Calculated properties

At the LDA level, Cs2SbOF5 (I4mm) (on the lattice of Cs2BiOF5) shows a calculated band gap E_g of 2.73 eV.
At the TM level, BSiAsN4 (R3) shows a directionally averaged hole effective mass (harmonic mean) of 1.307 m₀.
According to rVV10, LuScSe2BrCl (Pmm2) (on the lattice of LuScS2BrCl) has a lowest optical-branch frequency at the BZ center (negative for an imaginary mode) of 46.61 1/cm.
According to r2SCAN, AlGa2AuIr2Ti3 (Amm2) has a N(E) within ~0.2 eV of E_F of 0.416 states/eV per atom.
According to r2SCAN, Zn2Ru2Nb3Hf (I4mm) has a formation energy of -0.18 eV/atom.
According to LDA, AgIrS2 (R-3m) has a directionally averaged hole effective mass (harmonic mean) of 0.642 m₀.
According to r2SCAN, Pd3Pt3Ge2Si (P-6) has a formation energy of -0.57 eV/atom.
At the SCAN0 level, SnSi7 (R3) ((0001) biaxial strain, ε = +1.5%) shows a ΔE vs. the undeformed cell of 4.580 meV atom⁻¹ and a half-trace of the in-plane stress tensor (compression negative) of 2.461 GPa.